Hg₂Cd₂S₃Se (space group P3m1, #156), (11-20) biaxial strain, ε = -1%
functional: LDA
energy relative to the unstrained cell: 1.184 meV/atom
mean in-plane stress, positive in tension: -0.751 GPa

SnGe₂SiO₈ (space group Cmmm, #65), [100] axis strained by -1.5%, remaining dimensions unchanged
functional: PBEsol
energy relative to the unstrained cell: 3.634 meV/atom
uniaxial stress, positive in tension: -7.541 GPa

Ti₂InN MAX phase, [11-20] axis strained by -2.25%, remaining dimensions unchanged
functional: SevenNet-0 (machine-learned potential)
energy relative to the unstrained cell: 4.412 meV/atom
uniaxial stress, positive in tension: -4.423 GPa

InGaP₂ (space group P3m1, #156), (0001) biaxial strain, ε = +0.8%
functional: PBE
energy relative to the unstrained cell: 1.262 meV/atom
mean in-plane stress, positive in tension: 1.132 GPa

B2 MgAg (space group Pm-3m), +3% biaxial strain in the (001) plane
functional: PET-OMAD-S (machine-learned potential)
energy relative to the unstrained cell: 5.453 meV/atom
mean in-plane stress, positive in tension: 1.735 GPa

SrCaMoWO8 (space group I-4), +3% biaxial strain in the (001) plane, other dimensions held
functional: PBE
energy relative to the unstrained cell: 10.92 meV/atom
mean in-plane stress, positive in tension: 3.984 GPa

LaLuAl₂O₆ (space group P-3m1, #164), (11-20) biaxial strain, ε = +2.25%
functional: MACE-MPA-0 (machine-learned potential)
energy relative to the unstrained cell: 7.381 meV/atom
mean in-plane stress, positive in tension: 4.286 GPa

Bi3Te2Se (space group P3m1), -4.5% uniaxial strain along [1-100]
functional: PBE+D3(BJ)
energy relative to the unstrained cell: 10.67 meV/atom
uniaxial stress, positive in tension: -2.258 GPa

Fe₃SnSi (space group R3m, #160), (0001) biaxial strain, ε = +1%
functional: PET-OMat-S (machine-learned potential)
energy relative to the unstrained cell: 2.478 meV/atom
mean in-plane stress, positive in tension: 2.669 GPa

α-GaN, (11-20) biaxial strain, ε = +3%
functional: GFN1-xTB (tight binding)
energy relative to the unstrained cell: 13.85 meV/atom
mean in-plane stress, positive in tension: 5.478 GPa

Ag2Cu2Al (space group I4mm), -2.4% biaxial strain in the (001) plane
functional: SevenNet-0 (machine-learned potential)
energy relative to the unstrained cell: 1.658 meV/atom
mean in-plane stress, positive in tension: -0.715 GPa

W2MoO9 (space group Cmmm), +3.6% biaxial strain in the (001) plane
functional: PBE
remark: doubtful
energy relative to the unstrained cell: 49.08 meV/atom

PbHfO₃ (space group P4mm, #99), [001] axis strained by +1.6%, remaining dimensions unchanged
functional: PBEsol
energy relative to the unstrained cell: 2.262 meV/atom
uniaxial stress, positive in tension: 3.047 GPa

rutile TiO2 (space group P42/mnm), -0.5% biaxial strain in the (001) plane
functional: PET-OMat-S (machine-learned potential)
energy relative to the unstrained cell: 0.559 meV/atom
mean in-plane stress, positive in tension: -1.680 GPa

Ge2BiSb3Te8 (space group Cm), -3% uniaxial strain along [010]
functional: r2SCAN
energy relative to the unstrained cell: 3.929 meV/atom
uniaxial stress, positive in tension: -1.462 GPa

HfOs (space group Pm-3m, #221), (111) biaxial strain, ε∥ = +2%, ε⊥ = 0
functional: MACE-MPA-0 (machine-learned potential)
energy relative to the unstrained cell: 22.34 meV/atom
mean in-plane stress, positive in tension: 9.919 GPa

zinc-blende GaAs, +1.5% strain applied along the [110] axis
functional: GFN1-xTB (tight binding)
energy relative to the unstrained cell: 1.222 meV/atom
uniaxial stress, positive in tension: 1.086 GPa

CaF2-type NiSi₂, (111) biaxial strain, ε = -2%
functional: SevenNet-l3i5 (machine-learned potential)
energy relative to the unstrained cell: 3.515 meV/atom
mean in-plane stress, positive in tension: -1.919 GPa

Te3MoO12 (space group R-3), +1% biaxial strain in the (0001) plane
functional: optB88-vdW
energy relative to the unstrained cell: 1.181 meV/atom
mean in-plane stress, positive in tension: 1.370 GPa

InAl₃As₄ (space group P-43m, #215), +1.5% strain applied along the [001] axis
functional: PET-OMAD-S (machine-learned potential)
energy relative to the unstrained cell: 1.006 meV/atom
uniaxial stress, positive in tension: 0.897 GPa

TiSnS₂Se₂ (space group Cm, #8), -1.2% strain applied along the [100] axis
functional: PBE
energy relative to the unstrained cell: 0.573 meV/atom
uniaxial stress, positive in tension: -0.565 GPa

Sr₄AgCuO₈ (space group C2/m, #12), (001) biaxial strain, ε = -3%
functional: PBE
energy relative to the unstrained cell: 17.15 meV/atom
mean in-plane stress, positive in tension: -6.808 GPa

beta-Ga₂O₃, (100) biaxial strain, ε = -1%
functional: PBEsol
energy relative to the unstrained cell: 1.689 meV/atom
mean in-plane stress, positive in tension: -2.388 GPa

SiGeO₄ (space group I4₁md, #109), +2% strain applied along the [001] axis
functional: rigid-ion Morse (force field)
energy relative to the unstrained cell: 4.638 meV/atom
uniaxial stress, positive in tension: 8.092 GPa

high-temperature clinoenstatite (MgSiO3) (space group C2/c), +0.5% biaxial strain in the (010) plane
functional: PET-OMat-S (machine-learned potential)
energy relative to the unstrained cell: 0.349 meV/atom
mean in-plane stress, positive in tension: 1.055 GPa

Mg5ZnO6 (space group C2/m), +2% biaxial strain in the (001) plane, other dimensions held
functional: SevenNet-0 (machine-learned potential)
energy relative to the unstrained cell: 8.318 meV/atom
mean in-plane stress, positive in tension: 6.687 GPa

Li₂PbGeS₄ (space group I-4, #82), (001) biaxial strain, ε∥ = -3%, ε⊥ = 0
functional: PBEsol
remark: doubtful
energy relative to the unstrained cell: 10.55 meV/atom

fluorite-type Al2Cu (space group Fm-3m), -3% biaxial strain in the (001) plane, other dimensions held
functional: PET-OMAD-S (machine-learned potential)
energy relative to the unstrained cell: 21.07 meV/atom
mean in-plane stress, positive in tension: -7.666 GPa

In₂GeSiO₇ (space group Cm, #8), (001) biaxial strain, ε = +2.4%
functional: SevenNet-0 (machine-learned potential)
energy relative to the unstrained cell: 7.367 meV/atom
mean in-plane stress, positive in tension: 3.777 GPa

CrFeNi₂P₂ (space group P-62m, #189), (0001) biaxial strain, ε = +1.5%
functional: PET-OMat-S (machine-learned potential)
energy relative to the unstrained cell: 4.153 meV/atom
mean in-plane stress, positive in tension: 4.292 GPa

Na₃CuO₃ (space group P4₂/mnm, #136), (110) biaxial strain, ε = -0.75%
functional: SevenNet-0 (machine-learned potential)
energy relative to the unstrained cell: 0.560 meV/atom
mean in-plane stress, positive in tension: -0.888 GPa

Ge₃Si₅ (space group Amm2, #38), (001) biaxial strain, ε = +3%
functional: Tersoff (force field)
energy relative to the unstrained cell: 16.70 meV/atom
mean in-plane stress, positive in tension: 4.136 GPa